DFT results

[r2SCAN ΔSCF on r2SCAN+rVV10 geometries] bare W(110), surface W atom (bonded to H and 10 W; level with the adsorbate-free surface's top heavy atom; one of 3 alike) beside reacted H2Se (split into Se (on W) and 2 × H (on W)), coverage 0.88 per nm² (remark: its lab check passed, but had no case like this; other products may be lower): core-level W 4f7/2 binding energy (from the Fermi level, calibrated to one measured line) = 31.20 eV, core-level W 4f7/2 binding-energy shift (relative to the substrate's own line) = -0.19 eV, initial-state part of the W 4f7/2 shift (relative to the substrate's own line) = -0.04 eV, final-state (screening) part of the W 4f7/2 shift (relative to the substrate's own line) = -0.15 eV